{"compound": "Si: the Si(001) surface with 2 Sn and 2 H added, structure 242480", "method": "PBEsol", "energy from the start [eV]": -0.63}
{"compound": "BN: monolayer hexagonal BN with 1 Al and 4 C added, and 1 B removed, structure dc8e2a", "method": "PBEsol", "energy from the start [eV]": 1.90}
{"compound": "HfO2: the (−111) surface of monoclinic HfO2 with 1 N, 1 O and 2 H added, structure 5c33ff", "method": "PBEsol", "energy from the start [eV]": -4.51}
{"compound": "Ru: the Ru(0001) surface with 1 B and 2 C added, structure fc66db", "method": "r²SCAN", "energy from the start [eV]": -1.69}
{"compound": "SiC: 4H-SiC with 2 Al and 1 C added, and 3 Si removed, in charge state −2, structure 86b194", "method": "PBEsol", "energy from the start [eV]": -0.37}
{"compound": "GaN: GaN with 2 N and 2 H added, in charge state +2, structure 43a6ac", "method": "PBEsol", "energy from the start [eV]": -3.65}
{"compound": "MoS2: monolayer MoS2 with 1 Mo, 1 O and 2 H added, structure c6f761", "method": "r²SCAN", "energy from the start [eV]": -2.62}
{"compound": "SiO2: α-quartz with 1 O and 3 H added, and 1 Si removed, structure 5003ff", "method": "r²SCAN", "energy from the start [eV]": -0.28}